ScZr2N3 (P-3m1), in the unit cell of YZr2N3; DFT (PBEsol); mean density of states in a window of roughly ±0.2 eV centred on EF 0.287 states/eV per atom
Pt3Au2 (R-3m), [11-20]–[0001] shear strain: +4.5%; r²SCAN+SOC; mean density of states in a window of roughly ±0.2 eV centred on EF 0.865 states/eV per atom
TaAlSi (P3_212); rSCAN; mean density of states in a window of roughly ±0.2 eV centred on EF 0.408 states/eV per atom
Ge7C (Amm2); HSE06 hybrid DFT; mean density of states in a window of roughly ±0.2 eV centred on EF 0.055 states/eV per atom
Mo2CuAl5 (P4/mmm); DFT-LDA; mean density of states in a window of roughly ±0.2 eV centred on EF 0.129 states/eV per atom
SrSnC (P4/nmm), in the unit cell of SrSnN; HSE12s; mean density of states in a window of roughly ±0.2 eV centred on EF 0.253 states/eV per atom
Ag2Cu (P4/nmm); AM05; mean density of states in a window of roughly ±0.2 eV centred on EF 0.280 states/eV per atom
CoSi2 (I4/mcm), at 4.5 GPa; DFT (PBEsol); mean density of states in a window of roughly ±0.2 eV centred on EF 0.334 states/eV per atom
BaCaZnIn (F-43m); r2SCAN meta-GGA; mean density of states in a window of roughly ±0.2 eV centred on EF 0.672 states/eV per atom; average Fermi velocity 4.996 10⁵ m/s; polarization-averaged intraband plasma energy 4.385 eV; direction-averaged ρλ 14.83 10⁻¹⁶ Ω m²
Ti3Co2Cu (P4/mmm), under biaxial strain of -3% in the (001) plane; rMS-RPBEl; mean density of states in a window of roughly ±0.2 eV centred on EF 0.829 states/eV per atom; spin polarization near the Fermi level 24.16 %; largest single-site spin moment (m_max) 1.179 Bohr magnetons
La2Ni2Sn (Immm); DFT (PBEsol); mean density of states in a window of roughly ±0.2 eV centred on EF 0.583 states/eV per atom; shear modulus (VRH average) 25.69 GPa; E_VRH 69.79 GPa; polarization-averaged intraband plasma energy 2.878 eV; direction-averaged ρλ 24.38 10⁻¹⁶ Ω m²; Poisson's ratio (Voigt–Reuss–Hill average) 0.358
Y2Fe4Si3Ge (Amm2), +1.2% biaxial strain in the (001) plane; HISS+SOC; mean density of states in a window of roughly ±0.2 eV centred on EF 0.376 states/eV per atom